DFT results

* gallium nitride, P(N)–Mn(Ga), charge 0, spin 2, about C3v symmetry, nucleus: Ga with 4 N at 1.93 to 1.98 Å, 2.86 Å from the atom with the most spin, mean of 3 alike: DFT-HSE06 (remark: the isotropic part lacks core polarization) isotropic hyperfine parameter a(⁶⁹Ga) 6.02 MHz, b(⁶⁹Ga) (axial hf term, A∥ = a + 2b) 0.68 MHz